First-principles data

* AlN(0001) with adsorbed H, reaction H2O(g) + H* → OH* + H2(g) (exchange with a surface group; the molecule's H atom bonds to the surface group's H atom, and the rest of the molecule stays on the surface) at a surface Al atom, H coverage of 3/4 monolayer, surface supercell of 1.00 nm²: r2SCAN+rVV10 (remark: the saddle covers only a later part of the step; the saddle may be that of another motion) R(H-H) in the transition-state geometry, new bond 0.77 Å, TS bond length of the O–H bond that is cleaved 2.76 Å, TS bond length of the Al–H bond that is cleaved 2.04 Å, lower-bound estimate of the transition structure's imaginary frequency 233 cm⁻¹
* OH-terminated α-cristobalite SiO2(101) with 4.9 OH nm⁻² as single silanols, reaction O-W(NtBu)2(NMe2)* + H → O-W(NtBu)2(NMeCH2)* + H2 (hydrogen abstraction by a radical; following O-H* + W(NtBu)2(NMe2)2 → O-W(NtBu)2(NMe2)* + HNMe2; the grafted W is bonded to one O of the surface), simulation cell of area 1.63 nm²: r2SCAN+rVV10 hydrogen-hydrogen distance at the transition state for the bond the reaction forms 1.10 Å, TS bond length of the scissile C-H bond 1.23 Å, lower bound on the imaginary barrier frequency ω‡ 837 cm⁻¹